Computed values

Task: estimate the r²SCAN result for a Ga atom (bonded to 4 O; 3.72 Å from the defect) at an O vacancy (charge 0; the missing O was bonded to 3 Ga; nearest metals Ga at 1.4 Å, Ga at 1.5 Å, Ga at 2.8 Å, Ga at 3.4 Å and Ga at 3.6 Å) in amorphous Ga-Zn oxide (Ga:Zn = 2:1) (remark: such values missed their lab check; a learned potential made the glass; includes a lasting rearrangement of the glass).
Answer: ⁷¹Ga NMR quadrupolar coupling parameter C_Q 14.4 MHz and EFG asymmetry parameter η 0.58

Q: What does LAK on r²SCAN geometries give for a Ga atom (bonded to 4 O and 1 H; to 5 O without the defect; 2.02 Å from the defect) at an O vacancy holding one H (charge -1; as H on metal; the missing O was bonded to 1 In and 2 Ga; nearest metals Ga at 1.9 Å, Ga at 2.0 Å, In at 2.3 Å, In at 3.0 Å and Zn at 3.5 Å) in amorphous In-Ga-Zn oxide (In:Ga:Zn = 2:1:1) (remark: such values missed their lab check; a learned potential made the glass; it may ionize in a larger cell; metals trap two of the electrons, and in HSE06 such forms are almost never as stable as charge +1)?
A: The ⁷¹Ga NMR quadrupolar coupling parameter C_Q is 30.8 MHz.

Q: What does HSE06 on r²SCAN geometries give for a Ga atom (neighbours O at 1.86, 1.91, 2.06 and 2.12 Å; H at 1.58 Å; nearest metal Ga at 3.17 Å; 1.58 Å from the defect) at an O vacancy holding one H (charge -1; as H on metal; the missing O was bonded to 3 Ga; nearest metals Ga at 1.6 Å, Ga at 1.8 Å, Ga at 2.5 Å, Ga at 3.4 Å and Ga at 3.6 Å) in a-InGaO (In:Ga = 1:5) (remark: such values missed their lab check; a learned potential made the glass; metals trap two of the electrons, and in HSE06 such forms are almost never as stable as charge +1)?
A: The ⁷¹Ga NMR quadrupolar coupling parameter C_Q is -17.9 MHz and the EFG asymmetry parameter η is 0.77.

Q: What does LAK on r²SCAN geometries give for a Ga atom (bonded to 4 O; 1.81 Å from the defect) at an O vacancy (charge +2; the missing O was bonded to 2 Ga and 1 Zn; nearest metals Ga at 1.8 Å, Zn at 2.4 Å, Ga at 2.5 Å, Ga at 3.2 Å and Ga at 3.5 Å) in a-GaZnO (Ga:Zn = 5:1) (remark: such values missed their lab check; a learned potential made the glass)?
A: The ⁷¹Ga NMR quadrupolar coupling parameter C_Q is -27.7 MHz.

Task: estimate the r²SCAN result for a Ga atom (bonded to 5 O at 1.88 to 2.06 Å) in amorphous In-Ga-Zn oxide (In:Ga:Zn = 3:1:1) (defect-free, quenched sample 5) (remark: such values missed their lab check; a learned potential made the glass).
Answer: ⁷¹Ga NMR quadrupolar coupling parameter C_Q -12.5 MHz and EFG asymmetry parameter η 0.53

Q: What does r²SCAN give for a Ga atom (bonded to 4 O at 1.80 to 1.86 Å) in non-crystalline Ga₂O₃ (pristine, quenched model 8) (remark: such values missed their lab check; a learned potential made the glass)?
A: The ⁷¹Ga NMR quadrupolar coupling parameter C_Q is -19.6 MHz and the EFG asymmetry parameter η is 0.75.

Task: estimate the r²SCAN result for a Ga atom (with a share of the trapped electrons; neighbours O at 1.89, 1.92 and 2.04 Å; nearest metal Ga at 2.41 Å; 1.59 Å from the defect) at an O vacancy (charge 0; the missing O was bonded to 3 Ga; nearest metals Ga at 1.6 Å, Ga at 2.0 Å, Ga at 2.1 Å, In at 3.3 Å and Ga at 3.4 Å) in amorphous In-Ga oxide (In:Ga = 1:2) (remark: such values missed their lab check; a learned potential made the glass; includes a lasting rearrangement of the glass).
Answer: ⁷¹Ga NMR quadrupolar coupling parameter C_Q -28.5 MHz and EFG asymmetry parameter η 0.61

Q: What does LAK on r²SCAN geometries give for a Ga atom (bonded to 4 O; 3.48 Å from the defect) at an O vacancy holding two H (charge 0; as two H on metals; the missing O was bonded to 2 In, 1 Ga and 1 Zn; nearest metals In at 2.0 Å, Ga at 2.3 Å, Zn at 2.6 Å, In at 2.6 Å and Zn at 3.5 Å) in amorphous InGaZnO4 of low density (4.75 g/cm³) (remark: such values missed their lab check; a learned potential made the glass; includes a lasting rearrangement of the glass)?
A: The ⁷¹Ga NMR quadrupolar coupling parameter C_Q is -26.2 MHz.

Task: estimate the HSE06 on r²SCAN geometries result for a Ga atom (bonded to 4 O; 3.44 Å from the defect) at an O vacancy holding two H (charge +2; as one H on metal and a hydroxyl; the missing O was bonded to 2 Ga and 2 Zn; nearest metals Zn at 1.5 Å, Ga at 1.9 Å, Zn at 2.2 Å, Ga at 2.3 Å and Ga at 3.3 Å) in amorphous multicomponent oxide with In, Ga and Zn cations in a mole ratio of 1:3:2 (remark: such values missed their lab check; a learned potential made the glass).
Answer: ⁷¹Ga NMR quadrupolar coupling parameter C_Q -13.4 MHz

Q: What does LAK on r²SCAN geometries give for a Ga atom (bonded to 4 O; 3.39 Å from the defect) at an O vacancy (charge +2; the missing O was bonded to 3 In and 1 Ga; nearest metals In at 2.1 Å, Ga at 2.2 Å, In at 2.3 Å, In at 2.6 Å and Ga at 3.4 Å) in amorphous In-Ga oxide (In:Ga = 1:1) (remark: such values missed their lab check; a learned potential made the glass; the sign means little, as η is near 1)?
A: The ⁷¹Ga NMR quadrupolar coupling parameter C_Q is 20.5 MHz.

Q: What does r²SCAN give for a Ga atom (bonded to 4 O at 1.82 to 1.88 Å) in amorphous multicomponent oxide with In, Ga and Zn cations in a mole ratio of 2:1:3 (pristine, quenched model 7) (remark: such values missed their lab check; a learned potential made the glass)?
A: The ⁷¹Ga NMR quadrupolar coupling parameter C_Q is -6.4 MHz and the EFG asymmetry parameter η is 0.53.

Q: What does r²SCAN give for a Ga atom (bonded to 4 O; 3.26 Å from the defect) at interstitial H (charge -1; as a hydroxyl; nearest metals Zn at 2.3 Å, Zn at 2.5 Å, Zn at 2.5 Å, Zn at 2.6 Å and Ga at 2.9 Å) in amorphous multicomponent oxide with In, Ga and Zn cations in a mole ratio of 1:1:4 (remark: such values missed their lab check; a learned potential made the glass; it may ionize in a larger cell; metals trap two of the electrons, and in HSE06 such forms are almost never as stable as charge +1; includes a lasting rearrangement of the glass)?
A: The ⁷¹Ga NMR quadrupolar coupling parameter C_Q is -19.9 MHz and the EFG asymmetry parameter η is 0.60.